Computed values

r2SCAN meta-GGA predicts that a Fe dopant on a Mn site in Hf-Mn-Rh compound Hf2MnRh in P4/mmm (1 in 8) has a lattice parameter a of 3.193 angstrom, a cell length c of 6.381 angstrom, an average distance from the impurity site to the 8 nearest atoms of 2.730 angstrom and a lattice volume change on a per-atom basis of -0.009 %.

r2SCAN-L predicts that the Ag-Pd-Al compound Ag2Pd4Al in P1 (remark: doubtful: it includes the strain energy of another functional's geometry) has a mixing energy relative to Ag6Al and Pd6Al in the R-3 structure of -51.26 meV atom⁻¹.

DFT (PBEsol) gives a neutral Ga vacancy (4-fold site) in Ga2B5P6Sb in R3m (42-atom cell, from the pure elements) an E_f of 1.43 eV.

DFT-LDA gives a (10-11)-oriented surface of Zr-Ta-Ir-Ga compound ZrTa2Ir2Ga2 in R-3m (11.1 Å film) a N(E) within ~0.2 eV of EF of 0.759 states/eV per atom.

HSE06 hybrid DFT gives the (100) surface of Sr3AsSb in Pmmn (9.5 Å film) a calculated Eg (direct) of 0.835 eV.

HSE06 hybrid DFT predicts that GdMnGe2O7 in Cmme has a calculated widest band gap in the vicinity of the Fermi level of 3.576 eV, a calculated energy gap between occupied and unoccupied states of 3.576 eV and a maximum site-projected spin moment of 6.945 μ_B.

r2SCAN meta-GGA gives Ir substituting for Co in FeCoNi2B2 in Cm (1 in 6) a N(E) within ~0.4 eV of EF of 0.641 states/eV per atom, a spin polarization near EF of -55.26 % and a maximum site-projected spin moment of 2.774 μ_B.

DFT-LDA gives a neutral Hf vacancy in HfTi3Zn4 in P4/mmm (32-atom cell) a maximum site-projected spin moment of 0.003 μ_B.